An Al–W defect pair (Al_{Zr}–W_{Hf}) in ordered Hf0.5Zr0.5O2 (space group Pc) (an ordered alloy, in its lowest form at each charge) was studied in HSE06 (remark: not checked against measurements), where its V_rel (q = -1, EF = VBM) equals -4.8 Å3 and its trace of the relaxation volume tensor for q = -1, EF at the CBM equals -6.6 Å3.
Within r²SCAN, a Cl–Ta defect pair (Cl_{O}–Ta_{Zr}) in monoclinic zirconium oxide (space group P21/c) (in its lowest form at each charge) (remark: not checked against measurements) is found to have a relaxation volume in charge state 0 of 2.1 Å3.
Ge on Al's site next to S on N's site in wurtzite AlN (space group P63mc) (in its lowest form at each charge) was studied in r²SCAN (remark: not checked against measurements), where its relaxation volume in charge state 0 equals 17.9 Å3, its slope of the defect formation energy versus biaxial strain in the (001) plane (tensile positive) for charge state 0 equals -279 meV/%, its strain derivative of the defect formation energy for uniaxial stress along [100] (tensile strain positive), charge state 0, minimum over defect orientations equals -111 meV/% and its strain derivative of the defect formation energy for uniaxial stress along [100] (tensile strain positive), charge state 0, maximum over defect orientations equals -94 meV/%.
A vanadium atom occupying a Si lattice site in 3C-silicon carbide (in its lowest form at each charge) was studied in DD-r2SCAN (remark: not checked against measurements), where its V_rel (q = -1, EF = VBM) equals 6.4 Å3, its trace of the relaxation volume tensor for q = -1, EF at the CBM equals 6.7 Å3, its biaxial strain coefficient of the formation energy ((001) plane, tensile strain positive) in charge state -1, Fermi energy at the valence-band maximum equals -127 meV/% and its rate of change of formation energy with axial tensile strain, stress applied along [110] only, charge -1, electron chemical potential at the valence band maximum equals -67 meV/%.